Q: What does r²SCAN+rVV10 give for the tetragonal MgAs₄ (101)/tetragonal CuInSe₂ (103) interface?
A: The work of separation is 0.729 J/m², the shortest distance across is 2.40 Å and the interface dipole is -0.620 eV.

Q: What does r²SCAN+rVV10 with HSE06 band edges give for the hexagonal Zr (0001)/rhombohedral Ga₂O₃ (0001) interface (remark: this method failed a lab check: a barrier's change between two metals on one substrate)?
A: The electron barrier is 0.383 eV and the hole barrier is 4.25 eV.

Task: estimate the r²SCAN+rVV10 with HSE06 band edges result for Pnma BaCO3(100) on P4bm Ba2TiSi2O8(100).
Answer: valence offset (film less substrate) 0.441 eV and conduction offset (film less substrate) 0.844 eV

Q: What does r²SCAN with HSE06's edges give for delta-TiN?
A: The Schottky barrier for electrons against GaN(10−10) by r2SCAN with HSE06's edges is 1.09 eV and the Schottky barrier for holes against GaN(10−10) by r2SCAN with HSE06's edges is 2.11 eV.

Task: estimate the r²SCAN+rVV10 result for the hexagonal LiPd (101̄0)/orthorhombic In₄Te₃ (010) interface (remark: this method failed a lab check: work of separation).
Answer: work of separation 1.05 J/m²

Q: What does r²SCAN+rVV10 with HSE06 band edges give for the triclinic Bi₄O₇ (010)/trigonal MgBr₂ (0001) heterojunction?
A: The valence offset (film less substrate) is 3.18 eV and the conduction offset (film less substrate) is -0.186 eV.

Q: What does r²SCAN+rVV10 give for Fm-3m NbN(100) on Fm-3m Rb2TeCl6(100)?
A: The shortest distance across is 2.51 Å and the interface dipole is -0.726 eV.

Q: What does r²SCAN+rVV10 give for the rhombohedral Sr₃P₂O₈ (011̄2)/rhombohedral GeTe (112̄0) interface?
A: The work of separation is 0.452 J/m², the shortest distance across is 1.93 Å and the interface dipole is -1.12 eV.

Task: estimate the r²SCAN+rVV10 with HSE06 band edges result for Pnma NaMgF3(010) on Pbcn Rh2O3(100).
Answer: valence offset (film less substrate) -3.88 eV and conduction offset (film less substrate) 3.17 eV

Task: estimate the r²SCAN+rVV10 result for a Pb (100) contact to 1L-MoSi₂N₄.
Answer: unrelaxed work of separation 0.291 J/m², spacing 3.56 Å, work function of the contact 3.92 eV and change of vacuum level on adding the sheet -0.252 eV

Task: estimate the HSE06 with r²SCAN's spin-orbit shift result for Mo0.75W0.25Te2 on PtSeTe.
Answer: calculated lower sheet's gap 1.13 eV and calculated upper sheet's gap 1.33 eV

Task: estimate the r²SCAN+rVV10 result for the tetragonal SnO₂ (100)/tetragonal BaS₃ (001) interface.
Answer: work of separation 1.01 J/m², shortest distance across 2.59 Å and interface dipole 0.947 eV